{"formula": "MgGeO3 ilmenite", "case": "-1.5% [1-100] uniaxial strain", "xc": "DFT-PBEsol", "ΔE vs. the undeformed cell [meV per atom]": 2.120, "uniaxial stress (+ tensile, − compressive) [GPa]": -4.415}
{"formula": "Ti3MoAl2", "sg": "P-3m1", "case": "+0.75% [0001] uniaxial strain", "xc": "EAM (force field)", "ΔE vs. the undeformed cell [meV per atom]": 0.436, "uniaxial stress (+ tensile, − compressive) [GPa]": 1.064}
{"formula": "CoPtNi2Si5", "sg": "Imm2", "case": "+1.5% biaxial strain in the (001) plane", "xc": "PET-OMat-S (machine-learned potential)", "ΔE vs. the undeformed cell [meV per atom]": 2.115, "⟨σ_∥⟩ (tension positive) [GPa]": 1.650}
{"formula": "ordered MgS0.2Se0.2Te0.6", "sg": "R3m", "case": "+1.2% [1-100] uniaxial strain", "xc": "MACE-MPA-0+D3(BJ) (machine-learned potential)", "ΔE vs. the undeformed cell [meV per atom]": 0.565, "uniaxial stress (+ tensile, − compressive) [GPa]": 0.516}
{"formula": "TaPd7", "sg": "I4/mmm", "case": "ε_biax = -1.5% in the (110) plane", "xc": "SevenNet-0 (machine-learned potential)", "ΔE vs. the undeformed cell [meV per atom]": 4.778, "⟨σ_∥⟩ (tension positive) [GPa]": -3.275}
{"formula": "P3Cl14Br", "sg": "I4/m", "case": "-1% uniaxial strain along [110]", "xc": "PET-OMAD-S+D3(BJ) (machine-learned potential)", "ΔE vs. the undeformed cell [meV per atom]": 0.060, "uniaxial stress (+ tensile, − compressive) [GPa]": -0.080}
{"formula": "Nb11Ru", "sg": "Immm", "case": "-1.5% [010] uniaxial strain", "xc": "MACE-MPA-0 (machine-learned potential)", "ΔE vs. the undeformed cell [meV per atom]": 2.977, "uniaxial stress (+ tensile, − compressive) [GPa]": -3.551}
{"formula": "TlCu2InCl6", "sg": "R-3", "case": "-2.25% [11-20] uniaxial strain", "xc": "DFT-r2SCAN", "ΔE vs. the undeformed cell [meV per atom]": 0.556, "uniaxial stress (+ tensile, − compressive) [GPa]": -0.264}
{"formula": "ordered In0.6Ga0.4As0.6Sb0.4", "sg": "Imm2", "case": "-1.5% [010] uniaxial strain", "xc": "MACE-MPA-0 (machine-learned potential)", "ΔE vs. the undeformed cell [meV per atom]": 1.239, "uniaxial stress (+ tensile, − compressive) [GPa]": -0.888}
{"formula": "layered perovskite Sr2Nb2O7", "sg": "Cmc2_1", "case": "ε_biax = -4.5% in the (001) plane", "xc": "DFT-PBEsol", "ΔE vs. the undeformed cell [meV per atom]": 31.86, "⟨σ_∥⟩ (tension positive) [GPa]": -7.822, "hole eff. mass (directional harmonic avg.) [m0]": 2.296}
{"formula": "Heusler TiCo2Al", "sg": "Fm-3m", "case": "+3% [001] uniaxial strain", "xc": "EAM (force field)", "ΔE vs. the undeformed cell [meV per atom]": -1.134, "uniaxial stress (+ tensile, − compressive) [GPa]": -0.971}
{"formula": "LiMgCu12Al2", "sg": "Imm2", "case": "ε_biax = -1.6% in the (010) plane", "xc": "PET-OMat-S (machine-learned potential)", "ΔE vs. the undeformed cell [meV per atom]": 4.793, "⟨σ_∥⟩ (tension positive) [GPa]": -4.079}
{"formula": "ZrTe", "sg": "P-6m2", "case": "-2.4% [11-20] uniaxial strain", "xc": "PET-OMAD-S (machine-learned potential)", "ΔE vs. the undeformed cell [meV per atom]": 4.889, "uniaxial stress (+ tensile, − compressive) [GPa]": -2.846}
{"formula": "Cd2Hg4S3Se3", "sg": "P3m1", "case": "+2.4% biaxial strain in the (0001) plane", "xc": "DFT-r2SCAN", "ΔE vs. the undeformed cell [meV per atom]": 8.276, "⟨σ_∥⟩ (tension positive) [GPa]": 2.027}
{"formula": "TiNiCu4Al2", "sg": "Pmmm", "case": "-2% biaxial strain in the (010) plane", "xc": "SevenNet-0 (machine-learned potential)", "remark": "doubtful: it relaxed to a cell whose proportions differ from the given one's by over 8%", "ΔE vs. the undeformed cell [meV per atom]": 5.497, "⟨σ_∥⟩ (tension positive) [GPa]": -3.483}
{"formula": "27H-SiC", "sg": "P3m1", "case": "+0.5% uniaxial strain along [11-20]", "xc": "EDIP (force field)", "ΔE vs. the undeformed cell [meV per atom]": 0.306, "uniaxial stress (+ tensile, − compressive) [GPa]": 1.896}
{"formula": "BaLaMn2S5", "sg": "P4/mmm", "case": "+1.5% biaxial strain in (001), no Poisson relaxation", "xc": "MACE-MPA-0 (machine-learned potential)", "ΔE vs. the undeformed cell [meV per atom]": 5.362, "⟨σ_∥⟩ (tension positive) [GPa]": 2.427}
{"formula": "La4Ti3O12", "sg": "R-3", "case": "+3.6% shear strain between [11-20] and [1-100]", "xc": "DFT-r2SCAN", "ΔE vs. the undeformed cell [meV per atom]": 4.706, "shear component of the stress tensor [GPa]": 3.399}
{"formula": "V5Pd", "sg": "C2/m", "case": "ε_biax = -2.25% in the (001) plane", "xc": "DFT-r2SCAN", "remark": "doubtful", "ΔE vs. the undeformed cell [meV per atom]": 13.91}
{"formula": "ordered Hf0.5Zr0.5B2", "sg": "P6/mmm", "case": "ε_biax = -3% in the (10-10) plane", "xc": "PET-OMat-S (machine-learned potential)", "ΔE vs. the undeformed cell [meV per atom]": 36.58, "⟨σ_∥⟩ (tension positive) [GPa]": -20.30}
{"formula": "CoNi2Se4", "sg": "C2/m", "case": "ε_biax = -0.5% in the (010) plane", "xc": "MACE-MPA-0 (machine-learned potential)", "ΔE vs. the undeformed cell [meV per atom]": 0.343, "⟨σ_∥⟩ (tension positive) [GPa]": -0.664}
{"formula": "In2Ga3N5", "sg": "R3m", "case": "-0.5% uniaxial strain along [11-20]", "xc": "DFT-r2SCAN", "ΔE vs. the undeformed cell [meV per atom]": 0.194, "uniaxial stress (+ tensile, − compressive) [GPa]": -1.092}
{"formula": "ordered Cd0.6Hg0.4S0.2Se0.8", "sg": "R3m", "case": "-1% [0001] uniaxial strain", "xc": "DFT-PBEsol", "ΔE vs. the undeformed cell [meV per atom]": 0.574, "uniaxial stress (+ tensile, − compressive) [GPa]": -0.591}
{"formula": "Ba4Sr3MgGe4", "sg": "Pm", "case": "ε_biax = +0.75% in the (001) plane", "xc": "MACE-MPA-0+D3(BJ) (machine-learned potential)", "ΔE vs. the undeformed cell [meV per atom]": 0.530, "⟨σ_∥⟩ (tension positive) [GPa]": 0.335}
{"formula": "Si2CN4", "sg": "Aea2", "case": "+1% [010] uniaxial strain", "xc": "r2SCAN+rVV10", "ΔE vs. the undeformed cell [meV per atom]": 1.616, "uniaxial stress (+ tensile, − compressive) [GPa]": 4.046}
{"formula": "Mg2Sc2O5", "sg": "P6_3/mmc", "case": "under uniaxial strain of -4.5% in the [1-100] direction, other dimensions fixed", "xc": "DFT-r2SCAN", "ΔE vs. the undeformed cell [meV per atom]": 21.12, "uniaxial stress (+ tensile, − compressive) [GPa]": -12.17}
{"formula": "cubic perovskite BaNbO3", "case": "+1% biaxial strain in (111), no Poisson relaxation", "xc": "PET-MAD-S 1.6 (machine-learned potential)", "ΔE vs. the undeformed cell [meV per atom]": 3.255, "⟨σ_∥⟩ (tension positive) [GPa]": 3.719}
{"formula": "C8H10N2O6", "sg": "P1", "case": "+2.4% [100] uniaxial strain", "xc": "rVV10", "ΔE vs. the undeformed cell [meV per atom]": 0.159, "uniaxial stress (+ tensile, − compressive) [GPa]": 0.379}
{"formula": "UNi4Al", "sg": "F-43m", "case": "+2% biaxial strain in the (001) plane", "xc": "MACE-MPA-0 (machine-learned potential)", "ΔE vs. the undeformed cell [meV per atom]": 5.596, "⟨σ_∥⟩ (tension positive) [GPa]": 3.169}
{"formula": "Ru3CoCu6Al2", "sg": "Cm", "case": "+3% uniaxial strain along [010]", "xc": "DFT-r2SCAN", "remark": "doubtful", "ΔE vs. the undeformed cell [meV per atom]": 4.467, "uniaxial stress (+ tensile, − compressive) [GPa]": 4.018}
{"formula": "Zr2IrRu3", "sg": "R-3m", "case": "+0.75% biaxial strain in the (0001) plane", "xc": "DFT-r2SCAN", "ΔE vs. the undeformed cell [meV per atom]": 2.184, "⟨σ_∥⟩ (tension positive) [GPa]": 2.917}
{"formula": "Mg2PtPd3", "sg": "Cmmm", "case": "+2.25% biaxial strain in the (001) plane", "xc": "PET-OMat-S (machine-learned potential)", "ΔE vs. the undeformed cell [meV per atom]": 4.074, "⟨σ_∥⟩ (tension positive) [GPa]": 1.672}